Calculated properties

Mg1 Pb2 S2 Se1 (P-3m1) (+3% (0001) biaxial strain) was studied in r2SCAN+rVV10, where its volume per atom equals 24.9 Å^3/atom.

ordered CuGa0.5Al0.5O2 (P2/m) was studied in HSE06 hybrid DFT, where its calculated Eg^dir equals 3.060 eV.

Within rVV10, a 2D slab of Ge1 Sb2 Se2 Te2 (uniaxial strain εyy = +1%, y in-plane and ⊥ shortest lattice vector) (remark: doubtful) is found to have an IP of 4.56 eV.

Within r2SCAN+rVV10, cerussite (PbCO3) (Pnma) is found to have a reciprocal of the direction-averaged inverse hole effective mass of 1.497 mₑ.

A sheet of TaSnS4 was studied in DFT (PBEsol), where its WF equals 5.51 eV.

Within optB88-vdW, lanthanum oxide iodide (P4/nmm) is found to have a conduction-band effective mass of 1.03 mₑ.

Ir1 La1 O6 Pb2 (R-3) was studied in DFT (PBE), where its spin polarization near the Fermi level equals -22.20 %.

Al1 As6 Ga2 In3 (P31m) was studied in r2SCAN meta-GGA (remark: without LO-TO splitting), where its highest-frequency Γ mode without LO–TO splitting equals 337 cm-1.